Calculations on the IrAl/Al0.67Sc0.33N/IrAl stack in short circuit ((0001)-oriented wurtzite film, Ir-terminated (001) electrodes) (8 cation planes thick, ordered alloy with zigzag chains of the rarer cation, CsCl-type IrAl strained to fit the film, abrupt single-domain model, polarized from bottom to top, with one N moved from the film's outermost layer into the electrode at the top interface, one per 83 Å², neutral cell) with PBEsol with a finer k-mesh on r2SCAN+rVV10 geometries (remark: not checked against measurements; the electrode is strained by up to 5.7%) yield an energy to transfer that N atom into the electrode of 3.61 eV.
Calculations on a shorted capacitor of wurtzite AlN (0001) between WSi2(110) electrodes (8 cation planes thick, tetragonal WSi2 strained to fit the film, abrupt single-domain model, polarized from bottom to top, with one N moved from the film's outermost layer into the electrode at the top interface, one per 75 Å², neutral cell) with RPBE on r2SCAN+rVV10 geometries (remark: not checked against measurements; an electrode reconstructed) yield an energy to transfer that N atom into the electrode of 4.30 eV.